First-principles data

melt-quenched amorphous InGaZnO4 (quench rate 3 K/ps), O atom (bonded to 2 In and 1 Ga; 3.08 Å from the defect) at an O vacancy (charge +2; the missing O was bonded to 3 Ga; nearest metals Ga at 1.7 Å, Ga at 2.1 Å, Ga at 2.7 Å, Ga at 2.7 Å and In at 3.3 Å) by DFT (r2SCAN) (remark: not checked against measurements; a learned potential made the glass; includes a lasting rearrangement of the glass; without the cell's charged background, about 0.2 eV higher per unit of positive charge; with the core hole its sign may differ) -> initial-state O 1s core-level shift (CLS) from the mean O binding energy in the defect-free film -0.79 eV, O 1s binding energy shift without final-state effects, relative to the same atom in the absence of the defect 0.07 eV
otherwise uncovered (001) face of germanium in its 2×1 reconstruction, band of the bend of GeH bonded to three Ge (2 modes per cell) at the reacting site before the step I* + H* → HI(g) (at facing atoms of two dimer rows (Ge-I and Ge-H)), 2.6 nm² cell by DFT (PBEsol) (remark: not checked against measurements) -> IR band intensity per simulation cell (electric field along the surface normal) 0.0 km/mol